PW6B95-D3(BJ)//ωB97X-D3(BJ) run on gas-phase abstraction Ru(dmpd)2 + OH → Ru(CH3C(CH2)CHC(CH2)CH2)(dmpd) + H2O, dmpd: 2,4-dimethylpentadienyl (remark: the same calculation in ωB97M-V missed its lab check on transition metals' reaction enthalpies) finished: reaction enthalpy at 298 K = -80.2 kJ/mol
DFT (r2SCAN) run on low-density a-InGaZnO4 (ρ = 4.75 g/cm³), O atom (bonded to 1 In and 2 Zn; 3.06 Å from the defect) at an O vacancy holding two H (charge 0; as two H on metals; the missing O was bonded to 2 In and 1 Zn; nearest metals In at 2.1 Å, In at 2.5 Å, Zn at 2.5 Å, Zn at 2.6 Å and Zn at 3.7 Å) (remark: not checked against measurements; a learned potential made the glass; with the core hole its sign may differ) finished: initial-state O 1s binding-energy shift (relative to its element's mean in the defect-free film) = -0.38 eV, initial-state O 1s binding-energy shift (relative to the same atom without the defect) = 0.06 eV
r²SCAN+rVV10 run on Ir(111) slab with a p(2×2) array of O adatoms in threefold fcc positions (¼ monolayer), I atom (bonded to 3 Ir of the surface) of reacted SiH2I2 (split into HISi (on Ir and O), OH (with O from the slab, with no bond to the surface) and I (on Ir)), adsorption density 0.98 nm⁻² (remark: other products may be lower) finished: shortest bond length I-Ir (to the surface) = 2.73 Å, longest bond length I-Ir (to the surface) = 2.81 Å, height above the adsorbate-free surface's top heavy atom = 1.1 Å
rev-vdW-DF2//r²SCAN+rVV10 run on Mo(110) with 5.4×10¹⁴ Cl/cm² on its terrace, etch step *MoOCl2 + *Cl → MoOCl3(g) (the Mo is an adatom, and takes Cl from the terrace), 1.12 nm² supercell (remark: not checked against measurements; a structure isn't fully relaxed; the saddle may be that of another motion) finished: activation barrier (from an intermediate) = 0.37 eV, reverse barrier (from an intermediate) = 0.27 eV
hybrid DFT (HSE06) run on Si dangling bond (back-bonded to one Ge, one O and one Si) with added F near the interface between HfO2/SiO2 and Si0.5Ge0.5(001) strained to the Si lattice, lower Si0.5Ge0.5 (001) face against SiO2, interface 4, 0.4 Å into Si0.5Ge0.5 (remark: one site in one model; the site was built around H, so may be tight; a lower structure may be missing; not checked against measurements) finished: passivation reaction energy (negative if exothermic) exchanging atoms with F2 molecules (Fermi level at mid-gap of Si0.5Ge0.5) = -5.45 eV, passivation reaction energy (negative if exothermic) from HF, releasing 1/2 H2 (Fermi level at mid-gap of Si0.5Ge0.5) = -2.55 eV
PBE0-D3(BJ)//ωB97X-D3(BJ) run on the gas-phase ion-pair formation e⁻ + Mn(OH)2 → Mn(OH)⁺ + OH⁻ + e⁻ (remark: not checked against measurements) finished: thermochemical threshold energy at 0 K = 10.14 eV
harmonic transition-state theory on r²SCAN+rVV10//rev-vdW-DF2 run on elementary step CHCHCHCCH* + * → CHCHCH* + CHC* on Si-terminated NiSi2(111) (remark: the same calculation in rev-vdW-DF2 missed its lab check on barriers) finished: log10 of the forward rate constant in s⁻¹ (200 °C) = 0.2, log10 of the forward rate constant in s⁻¹ (300 °C) = 2.5, log10 of the forward rate constant in s⁻¹ (400 °C) = 4.2, log10 of the backward rate constant in s⁻¹ (300 °C, per site at unit coverages) = 7.9
r²SCAN+rVV10 run on cation-codoped polar orthorhombic HfO2 containing Gd (12.5% of cation sites) and Nb (12.5% of cation sites), stress-free, Hf24Gd4Nb4O64 SQS supercell, one configuration finished: density = 9.693 g/cm³, effective polar phonon frequency = 290 cm-1